First-principles data

Compound & Space group & Theory & Remark & Result \\
\hline
ZnIn2Te3Se & P1 & r2SCAN and r2SCAN+rVV10 & signs depend on the cell's orientation & electro-optical coefficient r21 0.30 pm/V; electro-optical coefficient r62 0.26 pm/V; electro-optical coefficient r42 0.24 pm/V; electro-optical coefficient r43 0.22 pm/V; electro-optical coefficient r12 0.05 pm/V; electro-optical coefficient r61 0.04 pm/V \\
CuAu-ordered Ga2AsP & P-4m2 & r²SCAN & signs depend on the cell's orientation & electro-optical coefficient r51 -1.76 pm/V; electro-optical coefficient r13 -1.75 pm/V \\
Sr7H12Br2 & P-6 & r²SCAN & signs depend on the cell's orientation & electro-optical coefficient r11 -0.19 pm/V; electro-optical coefficient r22 -0.07 pm/V \\
ordered Mg0.5Cd0.5Se & Pmc21 & r2SCAN and r2SCAN+rVV10 & signs depend on the cell's orientation & electro-optical coefficient r33 2.00 pm/V; electro-optical coefficient r23 -1.13 pm/V; electro-optical coefficient r51 -1.09 pm/V; electro-optical coefficient r42 -0.97 pm/V; electro-optical coefficient r13 -0.94 pm/V \\
ordered Mg0.5Zn0.5Te & Cm & r2SCAN and r2SCAN+rVV10 & signs depend on the cell's orientation & electro-optical coefficient r13 1.87 pm/V; electro-optical coefficient r51 1.73 pm/V; electro-optical coefficient r21 -1.34 pm/V; electro-optical coefficient r11 1.24 pm/V; electro-optical coefficient r62 -1.21 pm/V; electro-optical coefficient r33 -0.94 pm/V \\
defect chalcopyrite mercury indium selenide & - & r2SCAN and r2SCAN+rVV10 & signs depend on the cell's orientation & electro-optical coefficient r41 -6.59 pm/V; electro-optical coefficient r63 -5.23 pm/V; electro-optical coefficient r51 0.75 pm/V; electro-optical coefficient r13 0.60 pm/V \\
YIn(PO4)2 & I-4m2 & r²SCAN & signs depend on the cell's orientation & electro-optical coefficient r51 -0.39 pm/V; electro-optical coefficient r13 0.15 pm/V \\
hexagonal lithium potassium sulfate & - & r²SCAN & signs depend on the cell's orientation & electro-optical coefficient r33 -1.36 pm/V; electro-optical coefficient r51 0.60 pm/V; electro-optical coefficient r13 0.53 pm/V; electro-optical coefficient r41 -0.12 pm/V \\